Calculated properties

Calculations on O/Al(110) with 6.7 O atoms nm⁻² adsorbed on the originally clean surface (in-plane supercell area: 0.90 nm2) with r2SCAN+rVV10 (remark: a rebuilt layer, which a real surface needn't reach; from a provisional projection) yield a mean ICOHP of the intact back bonds to Al before the modification (surface Al bonded to 1 O of the added atoms) of -2.06 eV and a mean ICOHP of the intact back bonds to Al after the modification (surface Al bonded to 1 O of the added atoms) of -1.70 eV.